Relaxed structures from a DFT study of CHCHCH adsorbed on Si-terminated NiSi2(111) precovered with 15.6 Si per nm²

They can include metastable forms and reference structures, such as a clean host or a free molecule. Learned potentials proposed many of the starting structures, and made any amorphous part.

A slab (C3H3Ni36Si90), relaxed in rev-vdW-DF2 with the first 54 atoms held:
132
Lattice="11.5344 0 0 -5.7672 9.9891 0 0 0 30" pbc="T T F"
Si 0 2.22 6
Si 3.845 2.22 6
Si 7.69 2.22 6
Si -1.922 5.55 6
Si 1.922 5.55 6
Si 5.767 5.55 6
Si -3.845 8.879 6
Si 0 8.879 6
Si 3.845 8.879 6
Ni 1.922 1.11 6.785
Ni 5.767 1.11 6.785
Ni 9.612 1.11 6.785
Ni 0 4.44 6.785
Ni 3.845 4.44 6.785
Ni 7.69 4.44 6.785
Ni -1.922 7.769 6.785
Ni 1.922 7.769 6.785
Ni 5.767 7.769 6.785
Si 0 0 7.57
Si 3.845 0 7.57
Si 7.69 0 7.57
Si -1.922 3.33 7.57
Si 1.922 3.33 7.57
Si 5.767 3.33 7.57
Si -3.845 6.659 7.57
Si 0 6.659 7.57
Si 3.845 6.659 7.57
Si 1.922 1.11 9.139
Si 5.767 1.11 9.139
Si 9.612 1.11 9.139
Si 0 4.44 9.139
Si 3.845 4.44 9.139
Si 7.69 4.44 9.139
Si -1.922 7.769 9.139
Si 1.922 7.769 9.139
Si 5.767 7.769 9.139
Ni 0 0 9.924
Ni 3.845 0 9.924
Ni 7.69 0 9.924
Ni -1.922 3.33 9.924
Ni 1.922 3.33 9.924
Ni 5.767 3.33 9.924
Ni -3.845 6.659 9.924
Ni 0 6.659 9.924
Ni 3.845 6.659 9.924
Si 0 2.22 10.709
Si 3.845 2.22 10.709
Si 7.69 2.22 10.709
Si -1.922 5.55 10.709
Si 1.922 5.55 10.709
Si 5.767 5.55 10.709
Si -3.845 8.879 10.709
Si 0 8.879 10.709
Si 3.845 8.879 10.709
Si 0.016 0.005 12.264
Si 3.885 0.003 12.264
Si -1.891 3.3 12.267
Si 1.95 3.316 12.298
Si 5.794 3.3 12.271
Si -3.819 6.646 12.28
Si 0.03 6.638 12.292
Si 3.864 6.642 12.291
Si 1.946 9.985 12.264
Ni -3.814 8.914 13.017
Ni 0.023 2.202 13.086
Ni 3.881 2.199 13.087
Ni 7.724 2.201 13.062
Ni -1.9 5.498 13.061
Ni 1.948 5.534 13.118
Ni 5.794 5.501 13.064
Ni 0.041 8.885 13.066
Ni 3.853 8.893 13.055
Si -1.9 7.751 13.716
Si 5.795 7.761 13.7
Si 1.952 1.12 13.887
Si 5.815 1.111 13.89
Si 9.635 1.11 13.897
Si 0.022 4.409 13.91
Si 3.877 4.408 13.908
Si 7.717 4.399 13.888
Si 1.953 7.77 13.868
Si 7.746 2.196 15.424
Si -1.9 5.497 15.431
Si 5.836 5.502 15.429
Si -3.804 8.906 15.36
Si 0.05 8.871 15.418
Si 3.88 8.881 15.406
Si 0.035 2.183 15.458
Si 3.903 2.183 15.455
Si 1.967 5.536 15.498
Ni 5.832 7.747 15.935
Ni -1.908 7.729 15.962
Ni 1.967 7.765 16.242
Ni 1.965 1.139 16.272
Ni 5.845 1.1 16.265
Ni 9.649 1.089 16.29
Ni 0.045 4.395 16.288
Ni 3.896 4.394 16.285
Ni 7.735 4.387 16.282
Si -0.066 6.692 16.844
Si 4.003 6.699 16.811
Si -1.892 9.854 16.812
Si -3.825 6.733 16.864
Si 5.836 9.838 16.875
Si 1.971 3.33 17.048
Si 5.816 3.311 17.044
Si 1.975 9.957 17.028
Si -1.87 3.313 17.051
Si 5.925 1.161 18.706
Si 9.618 1.161 18.717
Si 2.005 1.252 18.75
Si 3.914 4.335 18.746
Si 0.071 4.358 18.746
Si 7.753 4.358 18.683
Si 1.987 7.851 18.693
Si -1.821 9.946 19.14
Si -0.008 6.702 19.202
Si 3.985 6.679 19.163
Si -5.693 9.973 19.239
Si -3.819 6.627 19.366
Si 7.772 0.03 19.734
Si -1.881 3.32 19.737
Si 5.871 3.303 19.751
Si 1.992 3.365 19.824
Si -1.902 7.793 20.075
Si 5.779 7.816 20.085
C 6.977 6.798 21.198
H 6.397 5.947 21.588
C -2.381 7.839 21.876
C -3.623 7.39 22.177
H -1.753 8.265 22.663
H -3.978 7.441 23.216

A slab (C3H3Ni36Si90), relaxed in rev-vdW-DF2 with the first 54 atoms held:
132
Lattice="11.5344 0 0 -5.7672 9.9891 0 0 0 30" pbc="T T F"
Si 0 2.22 6
Si 3.845 2.22 6
Si 7.69 2.22 6
Si -1.922 5.55 6
Si 1.922 5.55 6
Si 5.767 5.55 6
Si -3.845 8.879 6
Si 0 8.879 6
Si 3.845 8.879 6
Ni 1.922 1.11 6.785
Ni 5.767 1.11 6.785
Ni 9.612 1.11 6.785
Ni 0 4.44 6.785
Ni 3.845 4.44 6.785
Ni 7.69 4.44 6.785
Ni -1.922 7.769 6.785
Ni 1.922 7.769 6.785
Ni 5.767 7.769 6.785
Si 0 0 7.57
Si 3.845 0 7.57
Si 7.69 0 7.57
Si -1.922 3.33 7.57
Si 1.922 3.33 7.57
Si 5.767 3.33 7.57
Si -3.845 6.659 7.57
Si 0 6.659 7.57
Si 3.845 6.659 7.57
Si 1.922 1.11 9.139
Si 5.767 1.11 9.139
Si 9.612 1.11 9.139
Si 0 4.44 9.139
Si 3.845 4.44 9.139
Si 7.69 4.44 9.139
Si -1.922 7.769 9.139
Si 1.922 7.769 9.139
Si 5.767 7.769 9.139
Ni 0 0 9.924
Ni 3.845 0 9.924
Ni 7.69 0 9.924
Ni -1.922 3.33 9.924
Ni 1.922 3.33 9.924
Ni 5.767 3.33 9.924
Ni -3.845 6.659 9.924
Ni 0 6.659 9.924
Ni 3.845 6.659 9.924
Si 0 2.22 10.709
Si 3.845 2.22 10.709
Si 7.69 2.22 10.709
Si -1.922 5.55 10.709
Si 1.922 5.55 10.709
Si 5.767 5.55 10.709
Si -3.845 8.879 10.709
Si 0 8.879 10.709
Si 3.845 8.879 10.709
Si -1.894 3.296 12.261
Si 1.952 3.314 12.288
Si 5.795 3.314 12.285
Si -3.824 6.644 12.275
Si 0.03 6.637 12.28
Si 3.871 6.644 12.285
Si -5.753 9.984 12.261
Si -1.898 9.981 12.279
Si 1.954 9.975 12.273
Ni -1.896 5.495 13.043
Ni -3.846 8.886 13.044
Ni 0.024 2.204 13.065
Ni 3.875 2.203 13.09
Ni 7.727 2.199 13.062
Ni 1.947 5.534 13.091
Ni 5.799 5.535 13.089
Ni 0.037 8.869 13.066
Ni 3.876 8.873 13.062
Si -1.914 7.742 13.715
Si 1.941 1.104 13.872
Si 5.812 1.102 13.868
Si 9.646 1.094 13.884
Si 0.031 4.409 13.875
Si 3.878 4.426 13.892
Si 7.716 4.407 13.878
Si 1.968 7.762 13.861
Si 5.785 7.76 13.87
Si 0.045 2.194 15.422
Si 7.751 2.196 15.424
Si -1.879 5.481 15.389
Si 5.836 5.535 15.448
Si -3.832 8.874 15.387
Si 0.056 8.858 15.411
Si 3.901 8.863 15.423
Si 3.9 2.189 15.456
Si 1.968 5.53 15.457
Ni -1.916 7.714 15.96
Ni 1.964 1.107 16.238
Ni 5.84 1.088 16.231
Ni 0.061 4.393 16.245
Ni 3.904 4.418 16.248
Ni 1.987 7.755 16.223
Ni 9.67 1.081 16.261
Ni 7.744 4.4 16.266
Ni 5.814 7.75 16.254
Si -0.049 6.684 16.805
Si -1.877 9.847 16.797
Si -3.725 6.67 16.899
Si -1.857 3.311 17.014
Si 1.988 3.314 17.005
Si 5.817 3.3 17.003
Si 3.895 6.637 16.997
Si -5.697 9.97 17.009
Si 1.975 9.96 16.996
Si 9.695 1.133 18.67
Si 1.929 1.179 18.689
Si 5.921 1.184 18.675
Si 0.077 4.39 18.69
Si 3.92 4.466 18.68
Si 7.778 4.48 18.672
Si 2.08 7.826 18.668
Si 5.864 7.793 18.662
Si 0.036 6.724 19.14
Si -1.832 9.958 19.125
Si 0.057 0.015 19.643
Si -1.858 3.332 19.649
Si 5.877 3.374 19.645
Si 3.961 6.701 19.633
Si 7.806 0.041 19.658
Si 2.003 3.359 19.663
Si 7.684 6.638 19.718
Si -1.821 7.816 20.115
C 7.405 6.478 21.527
C -2.016 7.717 21.941
H 6.542 5.971 21.965
C -3.161 7.049 22.377
H -1.314 8.131 22.666
H -3.322 6.963 23.461

A slab (C3H3Ni36Si90), relaxed in rev-vdW-DF2 with the first 54 atoms held:
132
Lattice="11.5344 0 0 -5.7672 9.9891 0 0 0 30" pbc="T T F"
Si 0 2.22 6
Si 3.845 2.22 6
Si 7.69 2.22 6
Si -1.922 5.55 6
Si 1.922 5.55 6
Si 5.767 5.55 6
Si -3.845 8.879 6
Si 0 8.879 6
Si 3.845 8.879 6
Ni 1.922 1.11 6.785
Ni 5.767 1.11 6.785
Ni 9.612 1.11 6.785
Ni 0 4.44 6.785
Ni 3.845 4.44 6.785
Ni 7.69 4.44 6.785
Ni -1.922 7.769 6.785
Ni 1.922 7.769 6.785
Ni 5.767 7.769 6.785
Si 0 0 7.57
Si 3.845 0 7.57
Si 7.69 0 7.57
Si -1.922 3.33 7.57
Si 1.922 3.33 7.57
Si 5.767 3.33 7.57
Si -3.845 6.659 7.57
Si 0 6.659 7.57
Si 3.845 6.659 7.57
Si 1.922 1.11 9.139
Si 5.767 1.11 9.139
Si 9.612 1.11 9.139
Si 0 4.44 9.139
Si 3.845 4.44 9.139
Si 7.69 4.44 9.139
Si -1.922 7.769 9.139
Si 1.922 7.769 9.139
Si 5.767 7.769 9.139
Ni 0 0 9.924
Ni 3.845 0 9.924
Ni 7.69 0 9.924
Ni -1.922 3.33 9.924
Ni 1.922 3.33 9.924
Ni 5.767 3.33 9.924
Ni -3.845 6.659 9.924
Ni 0 6.659 9.924
Ni 3.845 6.659 9.924
Si 0 2.22 10.709
Si 3.845 2.22 10.709
Si 7.69 2.22 10.709
Si -1.922 5.55 10.709
Si 1.922 5.55 10.709
Si 5.767 5.55 10.709
Si -3.845 8.879 10.709
Si 0 8.879 10.709
Si 3.845 8.879 10.709
Si -1.897 3.317 12.285
Si 1.984 3.329 12.278
Si 5.775 3.296 12.266
Si -3.822 6.63 12.291
Si 0.017 6.638 12.287
Si 3.862 6.625 12.266
Si -5.717 9.981 12.278
Si -1.877 9.982 12.282
Si 1.927 9.966 12.264
Ni 0.075 2.229 13.031
Ni 3.858 8.856 13.005
Ni 3.882 2.201 13.127
Ni 7.683 2.191 13.051
Ni -1.907 5.524 13.109
Ni 1.953 5.543 13.093
Ni 5.766 5.495 13.065
Ni -3.783 8.868 13.066
Ni 0.027 8.856 13.098
Si 9.652 1.107 13.671
Si 5.793 7.743 13.69
Si 1.964 1.091 13.896
Si 5.785 1.073 13.94
Si 0.038 4.43 13.892
Si 3.85 4.409 13.937
Si 7.688 4.399 13.858
Si -1.884 7.744 13.917
Si 1.958 7.759 13.868
Si 3.899 8.869 15.339
Si 7.691 2.149 15.407
Si 0.101 2.221 15.385
Si 5.752 5.489 15.434
Si -3.765 8.845 15.435
Si 3.884 2.171 15.512
Si -1.944 5.473 15.477
Si 1.974 5.533 15.457
Si 0.032 8.842 15.461
Ni 9.729 1.143 15.893
Ni 5.84 7.747 15.92
Ni 7.668 4.356 16.205
Ni 2.042 7.796 16.236
Ni 1.966 1.058 16.293
Ni 0.046 4.42 16.285
Ni 5.828 1.014 16.369
Ni 3.84 4.428 16.358
Ni -1.87 7.696 16.354
Si 5.729 9.902 16.785
Si 7.925 0.094 16.922
Si 9.618 3.222 16.901
Si 0.069 6.632 16.871
Si 7.629 6.63 16.87
Si 5.76 3.26 17
Si 4.042 6.701 16.974
Si 1.906 3.248 17.059
Si -1.925 9.902 17.093
Si 1.666 7.649 18.453
Si 1.599 0.756 18.701
Si -0.205 4.106 18.688
Si 7.375 4.188 18.673
Si 5.429 0.879 18.791
Si 3.426 4.198 18.787
Si -2.087 7.498 18.849
Si 8.926 0.685 19.051
Si 5.272 9.609 19.108
Si 7.268 6.463 19.233
Si 4.971 7.255 19.176
Si 9.281 3.003 19.39
Si 5.413 3.123 19.617
Si -0.051 6.307 19.594
Si 1.586 2.892 19.722
Si -2.27 9.723 19.728
Si 2.849 6.258 19.916
Si 1.3 9.489 19.888
C 1.239 6.304 21.11
C 1.04 8.818 21.606
H 1.164 5.378 21.701
C 1.081 7.509 21.969
H 0.877 9.546 22.408
H 0.95 7.284 23.035

A slab (Ni36Si90), relaxed in rev-vdW-DF2 with the first 54 atoms held:
126
Lattice="11.5344 0 0 -5.7672 9.9891 0 0 0 30" pbc="T T F"
Si 0 2.22 6
Si 3.845 2.22 6
Si 7.69 2.22 6
Si -1.922 5.55 6
Si 1.922 5.55 6
Si 5.767 5.55 6
Si -3.845 8.879 6
Si 0 8.879 6
Si 3.845 8.879 6
Ni 1.922 1.11 6.785
Ni 5.767 1.11 6.785
Ni 9.612 1.11 6.785
Ni 0 4.44 6.785
Ni 3.845 4.44 6.785
Ni 7.69 4.44 6.785
Ni -1.922 7.769 6.785
Ni 1.922 7.769 6.785
Ni 5.767 7.769 6.785
Si 0 0 7.57
Si 3.845 0 7.57
Si 7.69 0 7.57
Si -1.922 3.33 7.57
Si 1.922 3.33 7.57
Si 5.767 3.33 7.57
Si -3.845 6.659 7.57
Si 0 6.659 7.57
Si 3.845 6.659 7.57
Si 1.922 1.11 9.139
Si 5.767 1.11 9.139
Si 9.612 1.11 9.139
Si 0 4.44 9.139
Si 3.845 4.44 9.139
Si 7.69 4.44 9.139
Si -1.922 7.769 9.139
Si 1.922 7.769 9.139
Si 5.767 7.769 9.139
Ni 0 0 9.924
Ni 3.845 0 9.924
Ni 7.69 0 9.924
Ni -1.922 3.33 9.924
Ni 1.922 3.33 9.924
Ni 5.767 3.33 9.924
Ni -3.845 6.659 9.924
Ni 0 6.659 9.924
Ni 3.845 6.659 9.924
Si 0 2.22 10.709
Si 3.845 2.22 10.709
Si 7.69 2.22 10.709
Si -1.922 5.55 10.709
Si 1.922 5.55 10.709
Si 5.767 5.55 10.709
Si -3.845 8.879 10.709
Si 0 8.879 10.709
Si 3.845 8.879 10.709
Si 0.015 0.002 12.262
Si 3.887 0.004 12.262
Si 7.719 0.003 12.261
Si -1.89 3.294 12.275
Si 1.953 3.31 12.3
Si 5.797 3.296 12.276
Si -3.819 6.636 12.274
Si 0.033 6.635 12.288
Si 3.864 6.636 12.286
Ni -3.814 8.907 13.008
Ni 0.052 8.889 13.049
Ni 3.851 8.886 13.045
Ni 0.027 2.194 13.091
Ni 3.887 2.196 13.092
Ni 7.723 2.204 13.073
Ni -1.901 5.495 13.064
Ni 1.95 5.53 13.112
Ni 5.795 5.496 13.064
Si -1.89 7.755 13.675
Si 5.794 7.757 13.675
Si 1.958 1.111 13.877
Si 5.818 1.104 13.897
Si 9.633 1.101 13.89
Si 0.025 4.403 13.891
Si 3.879 4.403 13.899
Si 7.718 4.397 13.894
Si 1.955 7.766 13.854
Si -3.79 8.893 15.344
Si -1.896 5.483 15.43
Si 5.842 5.481 15.431
Si 0.068 8.87 15.399
Si 3.884 8.865 15.394
Si 0.045 2.166 15.466
Si 3.914 2.169 15.468
Si 7.746 2.188 15.453
Si 1.976 5.517 15.483
Ni -1.888 7.729 15.905
Ni 5.844 7.727 15.902
Ni 1.977 7.751 16.223
Ni 1.982 1.107 16.262
Ni 5.845 1.08 16.281
Ni 9.656 1.073 16.274
Ni 0.05 4.382 16.254
Ni 3.897 4.383 16.263
Ni 7.741 4.396 16.283
Si -3.789 6.742 16.838
Si -0.049 6.682 16.774
Si 4.006 6.685 16.779
Si -1.88 9.825 16.833
Si 5.843 9.823 16.83
Si -1.871 3.302 17.043
Si 1.973 3.302 17.045
Si 5.821 3.306 17.054
Si 1.982 9.932 17.063
Si 1.983 1.092 18.741
Si 5.848 1.075 18.724
Si 9.653 1.074 18.717
Si 0.061 4.378 18.715
Si 3.899 4.37 18.725
Si 7.743 4.437 18.731
Si 1.975 7.759 18.717
Si -0.145 6.74 19.115
Si 4.093 6.728 19.121
Si -3.795 6.804 19.221
Si -1.849 9.735 19.182
Si 5.821 9.734 19.179
Si -1.879 3.279 19.64
Si 1.978 3.282 19.682
Si 5.843 3.276 19.659
Si 1.987 9.965 19.671
Si -1.893 7.681 20.426
Si 5.84 7.681 20.426
